Relaxed structures from a DFT study of these cases:
- an O vacancy with added 2 H near the interface of orthorhombic Hf0.5Zr0.5O2(100) on amorphous Al2O3
- an O vacancy near the interface of orthorhombic Hf0.5Zr0.5O2(100) on amorphous Al2O3

They can include metastable forms and reference structures, such as a clean host or a free molecule. Learned potentials proposed many of the starting structures, and made any amorphous part.

A periodic cell (Al54H2Hf25O180Zr25, charge +1, net moment 1 μB), relaxed in r2SCAN:
286
Lattice="11.3069 0 0 0.0483 11.343 0 0 0 24.4208" pbc="T T T"
O 6.197 1.601 0.097
O 7.114 3.988 0.077
O 3.636 8.18 0.073
O 7.514 8.687 0.081
O 4.5 10.753 0.069
O 1.418 3.41 0.188
O 4.687 4.483 0.203
O 8.658 6.119 0.235
O 10.07 10.116 0.359
O 8.913 2.166 0.454
O 1.817 10.999 0.508
O 11.155 6.494 0.551
Zr 4.144 6.391 1.038
Zr 6.406 11.113 0.956
Zr 1.902 1.645 1.156
Zr 8.847 4.255 1.202
Zr 11.085 8.384 1.237
Hf 1.077 5.072 1.437
Hf 3.248 9.731 1.443
Hf 9.854 0.633 1.545
Hf 5.527 3.054 1.453
Hf 7.54 7.237 1.504
O 3.785 1.825 1.793
O 8.161 10.943 1.954
O 10.647 4.047 2.086
O 1.542 8.61 2.058
O 5.917 6.185 2.21
O 9.432 7.935 2.418
O 0.391 1.149 2.501
O 2.793 5.653 2.527
O 5.072 10.226 2.458
O 7.288 3.422 2.575
O 6.055 1.22 2.693
O 3.854 8.012 2.715
O 1.619 3.405 2.792
O 8.341 5.687 2.822
O 10.57 10.272 2.829
O 0.366 6.396 3.128
O 7.079 8.555 3.107
O 2.624 10.959 3.093
O 9.364 1.781 3.198
O 4.855 3.95 3.21
Zr 4.327 0.662 3.714
Zr 8.793 9.676 3.709
Zr 11.127 2.911 3.795
Zr 2.097 7.443 3.787
Zr 6.559 5.151 3.871
Hf 7.531 1.863 4.077
Hf 3.052 4.104 4.116
Hf 9.863 6.386 4.083
Hf 5.306 8.672 4.081
Hf 0.788 10.914 4.088
O 3.142 2.038 4.613
O 0.913 8.872 4.636
O 7.688 11.13 4.612
O 9.963 4.353 4.663
O 5.406 6.631 4.692
O 0.114 1.29 5.127
O 2.381 5.842 5.138
O 9.182 8.114 5.096
O 4.659 10.408 5.106
O 6.905 3.556 5.196
O 5.771 1.329 5.352
O 1.277 3.57 5.406
O 8.057 5.859 5.403
O 3.526 8.145 5.373
O 10.328 10.39 5.405
O 8.805 2.043 5.82
O 4.32 4.316 5.839
O 11.086 6.584 5.826
O 6.585 8.862 5.814
O 2.058 11.097 5.814
Zr 1.917 1.804 6.404
Zr 8.703 4.108 6.42
Zr 4.192 6.388 6.409
Zr 10.967 8.652 6.395
Zr 6.473 10.926 6.375
Hf 9.94 0.633 6.71
Hf 5.466 2.897 6.74
Hf 0.926 5.161 6.727
Hf 7.725 7.446 6.729
Hf 3.225 9.717 6.73
O 3.762 1.733 7.263
O 10.539 4.002 7.288
O 6.04 6.29 7.269
O 1.5 8.592 7.286
O 8.283 10.823 7.289
O 0.411 1.129 7.729
O 2.696 5.676 7.727
O 7.224 3.434 7.79
O 9.484 7.973 7.78
O 5.015 10.219 7.778
O 6.126 1.167 8.005
O 1.561 3.412 8.041
O 8.403 5.7 8.016
O 3.863 7.975 8.007
O 10.61 10.22 8.011
O 9.344 1.772 8.473
O 4.858 4.003 8.486
O 0.321 6.304 8.465
O 7.128 8.54 8.51
O 2.637 10.829 8.464
Zr 4.367 0.604 9.019
Zr 11.042 2.902 9.04
Zr 6.578 5.178 9.032
Zr 2.076 7.399 9.002
Zr 8.805 9.761 9.079
Hf 3.048 4.036 9.349
Hf 0.781 10.852 9.264
Hf 7.54 1.871 9.426
Hf 9.822 6.44 9.359
Hf 5.328 8.615 9.403
O 3.127 1.988 9.857
O 5.326 6.567 9.851
O 0.866 8.809 9.907
O 9.992 4.415 9.964
O 7.661 11.176 9.974
O 0.116 1.223 10.286
O 2.353 5.747 10.258
O 6.941 3.617 10.403
O 4.622 10.35 10.446
O 9.2 8.158 10.464
O 7.994 5.949 10.59
O 10.307 10.439 10.637
O 5.665 1.391 10.676
O 1.255 3.504 10.707
O 3.461 8.077 10.676
O 8.857 2.1 11.118
O 1.994 10.932 11.114
O 4.269 4.254 11.213
O 11.055 6.645 11.222
O 6.575 8.864 11.163
Zr 1.871 1.596 11.473
Zr 4.093 6.286 11.618
Zr 11.008 8.737 11.616
Zr 8.616 4.235 11.665
Zr 6.392 10.885 11.777
Hf 0.837 5.105 11.89
Hf 9.978 0.721 12.045
Hf 7.771 7.446 12.03
Hf 3.299 9.641 12.002
Hf 5.369 2.784 12.19
O 5.856 6.648 12.472
O 10.474 4.141 12.614
O 3.43 1.947 12.681
O 2.368 6.04 12.742
O 8.459 10.813 12.698
O 1.414 8.6 12.833
O 0.415 1.599 12.889
O 7.125 3.474 12.994
O 8.362 5.77 13.147
O 6.12 1.079 13.197
O 9.524 8.186 13.183
O 10.918 10.377 13.276
O 3.846 7.869 13.533
O 9.481 1.967 13.79
O 1.43 3.882 13.786
O 2.692 10.663 13.751
Al 11.025 2.961 13.854
O 7.059 8.184 13.941
Al 9.296 9.882 14.012
Al 2.883 2.829 14.119
Al 2.127 7.219 14.079
O 4.412 3.684 14.152
Al 5.482 7.414 14.153
Al 1.143 9.923 14.219
Al 7.955 2.642 14.286
O 0.32 6.361 14.462
H 7.274 8.899 14.573
Al 6.486 0.159 14.711
Al 10.158 7.334 14.71
Al 4.152 10.477 14.712
Al 7.729 5.579 14.794
O 5.957 5.777 14.857
O 7.948 10.327 15.227
Al 4.457 4.974 15.299
O 1.616 8.447 15.314
O 7.253 1.571 15.409
O 8.244 4 15.412
Al 1.032 4.932 15.368
O 2.803 5.781 15.354
O 10.236 9 15.427
O 2.302 2.101 15.519
O 10.959 3.722 15.507
O 8.884 6.619 15.668
O 0.802 10.95 15.689
O 5.048 0.235 15.79
O 5.279 7.902 15.938
H 4.625 8.62 16.104
O 3.509 9.817 16.285
Al 1.595 0.938 16.512
Al 9.57 3.772 16.598
Al 11.127 9.879 16.683
Al 2.335 8.676 16.915
Al 8.266 10.129 16.987
Al 7.427 1.854 17.094
O 4.425 4.823 17.061
O 1.181 5.184 17.205
O 9.16 2.196 17.319
Al 4.442 11.042 17.418
Al 2.902 5.653 17.546
O 6.917 6.16 17.463
Al 8.712 6.771 17.549
Al 6.168 7.881 17.548
O 7.871 8.492 17.474
O 9.867 10.749 17.499
O 7.355 0.175 17.695
O 2.761 0.47 17.775
O 0.455 1.349 17.802
O 6.514 3.089 17.769
O 9.599 5.068 17.75
O 3.065 7.387 17.841
Al 5.994 4.696 17.909
O 0.922 9.213 17.891
O 5.391 9.527 17.902
O 10.369 7.33 18.061
Al 10.1 1.054 18.345
Al 11.255 5.756 18.417
O 5.105 0.434 18.93
Al 1.668 1.033 19.153
Al 0.053 8.301 19.255
Al 6.894 0.147 19.392
O 3.132 5.392 19.382
O 1.048 6.857 19.437
O 5.623 7.551 19.36
Al 5.1 9.214 19.594
O 1.737 2.814 19.746
O 5.892 4.854 19.669
O 10.259 2.131 19.818
O 8.245 6.614 19.78
Al 2.771 7.199 19.8
O 8.885 0.201 19.892
O 10.863 4.773 19.929
O 3.362 9.034 19.943
O 0.564 11.137 19.988
O 9.897 8.858 20.195
O 8.151 3.701 20.323
Al 3.086 3.887 20.277
Al 9.151 5.096 20.335
Al 6.509 6.358 20.256
O 6.443 10.105 20.349
O 2.816 0.461 20.426
Al 4.462 1.074 20.424
O 6.882 1.619 20.369
O 4.473 2.827 20.381
Al 0.152 3.207 20.43
Al 6.299 3.339 20.547
Al 8.659 1.98 20.638
Al 2.115 10.182 20.726
Al 10.28 10.575 20.652
O 0.941 8.841 20.933
Al 8.983 7.676 21.24
O 9.273 5.973 21.846
O 3.063 7.128 21.767
O 4.998 0.319 21.96
O 2.532 4.295 21.956
O 6.384 6.257 22.004
O 7.759 8.694 22.01
O 0.25 2.775 22.146
Al 6.318 10.343 22.099
O 6.291 3.499 22.325
O 8.787 2.076 22.4
Al 0.301 8.134 22.416
O 2.797 10.095 22.406
O 10.331 10.596 22.392
O 0.48 6.375 22.476
O 5.305 8.887 22.461
Al 2.133 5.893 22.66
Al 3.609 8.546 22.762
Al 1.818 2.99 22.944
O 9.9 8.045 22.932
Al 3.646 0.141 23.108
Al 6.588 7.774 23.06
O 2.737 1.596 23.381
Al 10.218 2.488 23.428
Al 6.057 4.975 23.397
Al 10.119 6.01 23.447
Al 8.84 9.6 23.408
O 7.446 10.887 23.364
Al 7.375 2.48 23.472
O 0.832 8.972 23.832
Al 0.257 10.71 23.812
O 10.087 4.22 23.86
O 11.145 1.125 24.257
O 5.933 6.671 24.287
O 2.415 5.84 24.384

A periodic cell (Al54H2Hf25O180Zr25, charge +1, net moment 1 μB), relaxed in r2SCAN:
286
Lattice="11.3069 0 0 0.0483 11.343 0 0 0 24.4208" pbc="T T T"
O 6.196 1.583 0.096
O 7.096 3.961 0.081
O 3.619 8.181 0.103
O 7.506 8.695 0.102
O 4.479 10.766 0.084
O 1.391 3.404 0.172
O 4.679 4.474 0.211
O 8.612 6.123 0.153
O 10.067 10.088 0.37
O 8.926 2.172 0.452
O 11.117 6.45 0.512
O 1.795 10.988 0.522
Zr 6.407 11.087 0.935
Zr 4.131 6.383 1.041
Zr 1.897 1.641 1.143
Zr 8.854 4.268 1.146
Zr 11.08 8.326 1.218
Hf 1.064 5.066 1.413
Hf 3.233 9.731 1.448
Hf 9.85 0.622 1.536
Hf 5.528 3.037 1.452
Hf 7.529 7.221 1.492
O 3.775 1.817 1.8
O 8.154 10.942 1.955
O 10.637 4.024 2.058
O 1.528 8.594 2.055
O 5.91 6.175 2.22
O 9.424 7.925 2.412
O 0.388 1.141 2.495
O 2.779 5.641 2.524
O 5.067 10.213 2.462
O 7.292 3.414 2.574
O 6.051 1.212 2.696
O 3.844 8 2.722
O 1.612 3.396 2.78
O 8.35 5.677 2.787
O 10.555 10.277 2.841
O 0.35 6.396 3.1
O 7.073 8.542 3.099
O 2.62 10.945 3.108
O 9.363 1.763 3.202
O 4.856 3.938 3.212
Zr 4.326 0.651 3.707
Zr 8.782 9.668 3.693
Zr 11.119 2.9 3.776
Zr 2.089 7.435 3.776
Zr 6.567 5.134 3.853
Hf 7.529 1.854 4.067
Hf 3.047 4.092 4.101
Hf 9.855 6.381 4.066
Hf 5.301 8.663 4.07
Hf 0.777 10.909 4.081
O 3.139 2.027 4.614
O 0.911 8.867 4.634
O 7.685 11.121 4.609
O 9.961 4.346 4.653
O 5.409 6.617 4.691
O 0.113 1.287 5.128
O 2.38 5.831 5.128
O 9.183 8.107 5.09
O 4.657 10.397 5.104
O 6.903 3.545 5.201
O 5.772 1.316 5.359
O 1.272 3.563 5.396
O 8.059 5.848 5.385
O 3.522 8.135 5.366
O 10.333 10.385 5.416
O 8.805 2.034 5.828
O 4.311 4.297 5.84
O 11.091 6.576 5.809
O 6.588 8.852 5.804
O 2.05 11.091 5.822
Zr 1.919 1.797 6.392
Zr 8.702 4.096 6.409
Zr 4.198 6.373 6.388
Zr 10.973 8.645 6.383
Zr 6.482 10.911 6.368
Hf 9.947 0.626 6.711
Hf 5.465 2.883 6.737
Hf 0.927 5.155 6.706
Hf 7.735 7.437 6.711
Hf 3.227 9.712 6.713
O 3.76 1.719 7.27
O 10.538 3.998 7.289
O 6.048 6.28 7.262
O 1.503 8.582 7.28
O 8.298 10.811 7.277
O 0.416 1.125 7.741
O 2.696 5.665 7.715
O 7.228 3.422 7.802
O 9.497 7.958 7.77
O 5.015 10.209 7.762
O 6.124 1.157 8.021
O 1.564 3.402 8.025
O 8.407 5.689 8.008
O 3.868 7.96 7.98
O 10.629 10.215 8.024
O 9.348 1.766 8.494
O 4.86 3.997 8.482
O 0.328 6.29 8.46
O 7.143 8.533 8.481
O 2.644 10.812 8.482
Zr 4.366 0.593 9.026
Zr 11.051 2.894 9.026
Zr 6.579 5.17 9.019
Zr 2.08 7.404 8.985
Zr 8.827 9.741 9.065
Hf 3.036 4.053 9.314
Hf 9.834 6.418 9.347
Hf 5.33 8.59 9.346
Hf 0.793 10.847 9.285
Hf 7.536 1.853 9.431
O 5.32 6.554 9.823
O 3.15 2 9.872
O 0.889 8.812 9.914
O 7.69 11.162 9.93
O 9.995 4.385 9.984
O 2.363 5.76 10.242
O 0.127 1.225 10.311
O 6.9 3.605 10.433
O 4.66 10.311 10.411
O 9.236 8.14 10.454
O 8.019 5.911 10.587
O 3.467 8.096 10.642
O 5.678 1.362 10.72
O 1.266 3.511 10.691
O 10.339 10.437 10.661
O 6.656 8.809 11.099
O 8.822 2.066 11.168
O 4.26 4.284 11.181
O 11.062 6.635 11.218
O 2.04 10.95 11.181
Zr 1.883 1.61 11.482
Zr 4.065 6.34 11.599
Zr 11.054 8.731 11.635
Zr 8.614 4.199 11.686
Zr 6.415 10.743 11.709
Hf 0.814 5.087 11.884
Hf 7.846 7.408 12.002
Hf 3.387 9.638 12.044
Hf 10.033 0.721 12.057
Hf 5.322 2.886 12.105
O 5.888 6.666 12.402
O 10.463 4.143 12.638
O 3.458 1.96 12.689
O 2.343 6.001 12.73
O 8.518 10.826 12.693
H 7.151 1.334 12.883
O 0.42 1.65 12.916
O 1.423 8.584 12.862
O 7.11 3.397 13.012
O 6.266 1.037 13.169
O 8.347 5.734 13.165
O 9.591 8.186 13.203
O 10.995 10.402 13.296
O 3.835 7.804 13.379
O 9.456 2.019 13.861
Al 10.999 2.999 13.931
O 1.388 3.894 13.854
O 2.931 10.449 13.896
Al 5.504 7.506 14.008
O 7.212 8.05 13.955
Al 9.376 9.901 14.011
Al 2.888 2.864 14.121
O 4.414 3.752 14.08
Al 2.115 7.189 14.075
Al 1.256 9.909 14.257
Al 7.967 2.75 14.412
O 0.324 6.395 14.498
H 7.353 8.845 14.5
Al 6.524 0.086 14.755
Al 7.696 5.72 14.821
Al 10.175 7.361 14.779
O 5.901 5.925 14.868
Al 4.271 9.963 15.039
O 8.027 10.367 15.205
Al 4.439 5.027 15.251
O 2.788 5.792 15.325
O 1.726 8.428 15.339
O 7.172 1.605 15.419
Al 1.006 4.965 15.406
O 2.333 2.142 15.525
O 8.134 4.12 15.483
O 5.233 8.43 15.528
O 10.287 9.03 15.459
O 10.849 3.856 15.589
O 0.862 10.988 15.679
O 8.923 6.619 15.769
O 5.2 11.302 15.84
Al 1.696 0.951 16.534
O 3.303 9.979 16.559
Al 9.434 3.918 16.713
Al 11.172 9.959 16.688
O 4.417 4.78 16.996
Al 2.342 8.633 16.998
Al 8.317 10.205 16.968
Al 7.383 1.879 17.125
Al 6.1 8.088 17.065
O 1.21 5.22 17.235
O 9.128 2.254 17.306
O 7.857 8.567 17.349
O 6.658 6.39 17.43
O 9.896 10.828 17.483
Al 4.41 11.038 17.507
Al 2.954 5.627 17.553
O 7.359 0.193 17.712
Al 8.589 6.852 17.703
O 0.49 1.361 17.783
O 6.494 3.155 17.755
O 3.197 7.347 17.794
O 2.857 0.705 17.854
Al 5.963 4.771 17.892
O 0.863 9.165 17.888
O 9.073 5.056 18.008
O 5.371 9.408 17.954
Al 10.132 1.129 18.299
O 10.377 7.17 18.251
Al 0.239 5.852 18.595
O 5.13 0.335 18.994
Al 1.688 1.096 19.183
Al 0.1 8.322 19.331
Al 6.943 0.099 19.435
O 3.16 5.337 19.354
O 1.267 6.979 19.488
Al 5.05 9.194 19.642
O 5.908 4.876 19.653
O 8.021 6.786 19.704
O 10.244 2.144 19.798
O 1.72 2.846 19.764
O 10.9 4.755 19.811
Al 3.106 7.225 19.802
O 8.864 0.195 19.931
O 5.048 7.452 19.872
O 3.272 9.183 19.87
Al 9.088 5.126 19.98
O 0.566 11.189 19.988
O 9.863 8.896 20.142
O 6.87 1.616 20.349
O 8.149 3.703 20.327
Al 3.098 3.868 20.282
Al 6.347 6.405 20.325
Al 4.481 1.07 20.442
O 4.492 2.822 20.365
Al 0.132 3.218 20.432
O 6.466 10.026 20.352
O 2.805 0.53 20.5
Al 6.315 3.352 20.529
Al 8.646 1.986 20.632
Al 2.088 10.235 20.748
Al 10.29 10.585 20.659
O 0.857 8.931 20.98
Al 8.927 7.698 21.143
O 9.33 5.995 21.579
O 3.065 7.166 21.809
O 5.026 0.295 21.964
O 2.546 4.298 21.959
O 7.755 8.697 22.035
O 0.244 2.773 22.138
O 6.433 6.226 22.068
Al 6.342 10.304 22.103
O 6.276 3.488 22.319
O 8.772 2.046 22.395
O 0.477 6.357 22.441
Al 0.285 8.115 22.419
O 2.793 10.104 22.423
O 10.305 10.575 22.406
O 5.309 8.894 22.531
Al 2.136 5.905 22.645
Al 3.608 8.561 22.799
Al 1.817 2.988 22.933
O 9.879 7.994 22.911
Al 3.658 0.148 23.098
Al 6.592 7.765 23.093
Al 10.064 6.005 23.3
O 2.742 1.599 23.395
Al 10.203 2.476 23.41
Al 6.055 4.962 23.408
Al 8.848 9.584 23.405
O 7.451 10.881 23.376
Al 7.356 2.464 23.451
O 10.03 4.226 23.778
O 0.819 8.946 23.837
Al 0.246 10.688 23.821
O 11.135 1.109 24.244
O 5.911 6.678 24.319
O 2.404 5.839 24.378

A periodic cell (Al54H2Hf25O180Zr25, charge +1, net moment 1 μB), relaxed in r2SCAN:
286
Lattice="11.3069 0 0 0.0483 11.343 0 0 0 24.4208" pbc="T T T"
O 7.106 3.963 0.049
O 6.2 1.589 0.08
O 8.616 6.129 0.141
O 3.612 8.181 0.092
O 7.504 8.712 0.109
O 4.489 10.763 0.079
O 1.394 3.411 0.168
O 4.688 4.48 0.205
O 10.073 10.093 0.359
O 8.964 2.178 0.469
O 11.125 6.46 0.501
O 1.817 10.991 0.499
Zr 6.42 11.09 0.933
Zr 4.136 6.385 1.039
Zr 1.907 1.647 1.134
Zr 8.862 4.262 1.136
Zr 11.09 8.335 1.214
Hf 5.536 3.038 1.443
Hf 1.068 5.071 1.407
Hf 3.247 9.728 1.444
Hf 9.864 0.623 1.53
Hf 7.537 7.215 1.489
O 3.786 1.816 1.787
O 8.168 10.944 1.948
O 1.542 8.591 2.048
O 10.646 4.033 2.058
O 5.922 6.161 2.218
O 9.438 7.917 2.4
O 5.084 10.204 2.449
O 0.403 1.132 2.483
O 2.791 5.631 2.514
O 7.305 3.406 2.556
O 6.062 1.208 2.685
O 3.86 7.989 2.708
O 1.624 3.389 2.773
O 8.363 5.67 2.777
O 10.574 10.26 2.828
O 0.369 6.391 3.091
O 7.091 8.538 3.086
O 2.634 10.941 3.096
O 9.383 1.756 3.202
O 4.87 3.927 3.206
Zr 4.343 0.637 3.702
Zr 8.801 9.656 3.686
Zr 11.138 2.889 3.769
Zr 6.585 5.119 3.849
Zr 2.109 7.421 3.769
Hf 7.547 1.839 4.059
Hf 3.064 4.076 4.098
Hf 9.875 6.363 4.055
Hf 5.321 8.647 4.061
Hf 0.794 10.895 4.072
O 3.158 2.013 4.608
O 0.938 8.856 4.627
O 7.706 11.112 4.597
O 9.989 4.332 4.651
O 5.432 6.603 4.687
O 0.134 1.273 5.119
O 2.401 5.814 5.121
O 9.208 8.088 5.074
O 4.674 10.379 5.083
O 6.925 3.526 5.191
O 5.79 1.295 5.356
O 1.295 3.545 5.395
O 8.081 5.824 5.368
O 3.543 8.115 5.353
O 10.352 10.368 5.403
O 8.828 2.018 5.82
O 4.335 4.277 5.833
O 11.115 6.556 5.801
O 6.62 8.839 5.774
O 2.07 11.077 5.809
Zr 1.936 1.78 6.387
Zr 8.735 4.078 6.402
Zr 4.217 6.35 6.383
Zr 10.998 8.627 6.375
Zr 6.505 10.889 6.361
Hf 9.969 0.609 6.701
Hf 5.492 2.863 6.735
Hf 0.947 5.135 6.708
Hf 7.767 7.416 6.687
Hf 3.239 9.688 6.696
O 3.777 1.704 7.27
O 10.568 3.97 7.293
O 6.071 6.27 7.257
O 1.521 8.562 7.277
O 8.321 10.805 7.27
O 0.439 1.104 7.735
O 2.72 5.634 7.712
O 5.026 10.186 7.721
O 7.26 3.397 7.789
O 9.528 7.936 7.753
O 6.138 1.141 8.031
O 1.593 3.373 8.037
O 8.442 5.667 7.985
O 3.873 7.929 7.961
O 10.654 10.194 8.009
O 7.177 8.523 8.412
O 9.385 1.741 8.488
O 4.89 3.971 8.477
O 0.361 6.268 8.454
O 2.662 10.805 8.462
Zr 4.369 0.568 9.003
Zr 11.085 2.855 9.043
Zr 6.619 5.139 9.006
Zr 2.097 7.382 8.995
Zr 8.857 9.707 9.047
Hf 3.069 4.031 9.315
Hf 9.869 6.385 9.347
Hf 5.376 8.526 9.293
Hf 0.813 10.828 9.278
Hf 7.59 1.832 9.429
O 5.348 6.509 9.812
O 3.201 1.984 9.904
O 0.926 8.817 9.914
O 7.698 11.149 9.91
O 10.036 4.352 9.99
O 2.411 5.73 10.246
O 0.189 1.19 10.325
O 4.71 10.239 10.339
O 6.938 3.562 10.415
O 9.283 8.107 10.42
O 8.053 5.857 10.555
O 3.504 8.058 10.633
O 10.303 10.431 10.627
O 5.71 1.327 10.749
O 1.307 3.486 10.711
O 6.72 8.786 10.961
O 8.888 2.017 11.169
O 4.332 4.262 11.191
O 11.116 6.611 11.196
O 2.115 10.94 11.165
Zr 1.917 1.589 11.509
Zr 4.106 6.319 11.613
Zr 6.418 10.73 11.575
Zr 8.636 4.139 11.672
Zr 11.069 8.756 11.651
Hf 0.835 5.072 11.888
Hf 7.874 7.391 11.956
Hf 3.406 9.604 12.014
Hf 10.081 0.626 12.143
Hf 5.338 2.838 12.098
O 5.932 6.721 12.373
O 3.486 1.984 12.742
O 10.472 4.13 12.652
O 2.379 5.976 12.734
O 1.531 8.562 12.806
O 8.505 10.758 12.753
O 0.434 1.664 12.938
H 5.198 9.77 12.901
O 7.093 3.323 13
O 8.327 5.7 13.133
O 9.643 8.106 13.141
O 11.182 10.381 13.092
H 7.418 0.459 13.211
O 6.42 0.688 13.346
O 3.895 7.773 13.404
O 7.306 8.357 13.759
O 9.444 1.985 13.923
Al 10.992 2.993 13.948
O 1.393 3.913 13.883
Al 5.65 7.654 13.941
O 3.006 10.41 13.916
Al 2.159 7.2 14.046
O 4.436 3.823 14.105
Al 8.673 9.522 14.08
Al 2.915 2.922 14.155
Al 1.271 9.936 14.171
Al 7.932 2.718 14.409
O 0.34 6.419 14.496
Al 10.187 7.374 14.744
Al 7.726 5.697 14.79
O 5.965 6.061 14.855
Al 6.421 0.288 15.083
Al 4.486 5.145 15.221
Al 4.084 9.889 15.222
O 2.798 5.839 15.344
O 1.711 8.461 15.3
O 7.801 10.511 15.337
Al 0.999 4.988 15.398
O 10.076 9.074 15.386
O 2.338 2.144 15.524
O 8.137 4.117 15.466
O 5.274 8.553 15.474
O 6.984 1.835 15.565
O 10.845 3.876 15.595
O 0.837 10.999 15.619
O 8.912 6.64 15.734
O 4.989 11.307 15.855
Al 1.643 0.974 16.518
Al 11.047 10.003 16.563
Al 9.432 3.952 16.703
O 3.189 9.946 16.715
O 4.449 4.851 16.967
Al 6.123 8.153 17.028
Al 2.187 8.601 17.019
Al 8.252 10.277 17.028
O 1.194 5.248 17.222
Al 7.36 2.011 17.257
O 9.103 2.308 17.343
O 6.639 6.456 17.44
O 7.864 8.611 17.364
O 9.842 10.897 17.444
Al 2.947 5.651 17.505
Al 4.309 11.053 17.584
O 7.283 0.286 17.74
Al 8.563 6.877 17.697
O 0.446 1.399 17.764
O 3.146 7.371 17.777
O 0.694 9.17 17.805
O 2.805 0.755 17.856
Al 5.937 4.859 17.939
O 5.369 9.449 17.936
O 6.448 3.219 17.972
O 9.01 5.077 17.991
Al 10.104 1.154 18.317
O 10.335 7.156 18.262
Al 0.237 5.872 18.595
O 5.066 0.323 19.049
Al 1.636 1.135 19.178
O 3.123 5.362 19.319
Al 11.336 8.35 19.304
Al 6.901 0.129 19.468
O 1.238 7.037 19.463
Al 5.024 9.237 19.627
O 1.688 2.883 19.749
O 5.846 4.957 19.697
O 7.993 6.814 19.713
O 10.23 2.166 19.816
O 10.873 4.777 19.791
Al 3.079 7.256 19.777
O 3.237 9.228 19.831
O 8.844 0.224 19.907
O 5.012 7.5 19.872
O 0.525 11.206 19.95
Al 9.06 5.157 19.967
O 9.813 8.924 20.127
O 4.461 2.844 20.338
O 8.127 3.728 20.311
Al 3.074 3.899 20.26
O 6.85 1.636 20.373
Al 0.11 3.252 20.44
Al 6.32 6.472 20.352
O 6.455 10.035 20.355
O 2.745 0.569 20.509
Al 4.421 1.1 20.478
Al 6.287 3.385 20.466
Al 8.627 2.019 20.638
Al 2.055 10.259 20.736
Al 10.265 10.603 20.651
O 0.812 8.965 20.958
Al 8.909 7.713 21.151
O 9.319 6.008 21.573
O 3.037 7.191 21.788
O 2.533 4.316 21.944
O 4.997 0.304 21.969
O 7.739 8.715 22.041
O 0.237 2.788 22.138
O 6.425 6.263 22.083
Al 6.323 10.313 22.108
O 6.246 3.518 22.279
O 8.755 2.069 22.399
O 0.469 6.367 22.425
Al 0.277 8.124 22.401
O 2.778 10.112 22.405
O 10.289 10.599 22.397
O 5.293 8.905 22.533
Al 2.128 5.921 22.639
Al 3.591 8.57 22.793
Al 1.813 3.002 22.927
O 9.871 8.01 22.89
Al 3.635 0.145 23.116
Al 6.584 7.791 23.112
Al 10.06 6.012 23.294
O 2.745 1.616 23.386
Al 7.306 2.487 23.398
Al 10.197 2.48 23.417
Al 6.053 4.978 23.397
Al 8.843 9.6 23.4
O 7.443 10.893 23.368
O 10.037 4.234 23.771
O 0.817 8.952 23.818
Al 0.249 10.694 23.807
O 11.149 1.11 24.23
O 5.915 6.693 24.331
O 2.408 5.844 24.366
